Simulation summary

| formula | symmetry | system | theory | remark | result |
|---|---|---|---|---|---|
| Ba5Os3O15Cl | P63cm, #185 | at a temperature of 600 K | DFT (r2SCAN) | - | lattice thermal conductivity 0.61 W/(m K); isotopically pure lattice thermal conductivity 0.62 W/(m K); lattice thermal conductivity in 100 nm grains 0.58 W/(m K); lattice thermal diffusivity 0.27 mm²/s; isochoric heat capacity 2.26 MJ/(m³ K); heat capacity weighted anharmonic linewidth percent of frequency 7.5 |
| LiDyGe (lithium dysprosium germanide) | P-62m, #189 | - | r2SCAN + spin-orbit coupling | The undoped crystal's own electrons and holes change the coefficient by 10 μV/K or more up to 10²⁰ per cm³ at 300 K, up to 10²⁰ at 600 K and up to 10²¹ at 900 K, and the second set's often at heavier doping and lower temperature too. Those values, of which some even have their sign reversed, hang on the overlap, and on giving electrons and holes the same relaxation time. r2SCAN can close a real gap. In the DFT code and without spin-orbit coupling, HSE06 gives these bands no gap | undoped conductivity over relaxation time (300 K) 11 ×10¹⁸ per Ω m s; undoped conductivity over relaxation time (600 K) 16 ×10¹⁸ per Ω m s; undoped conductivity over relaxation time (900 K) 22 ×10¹⁸ per Ω m s |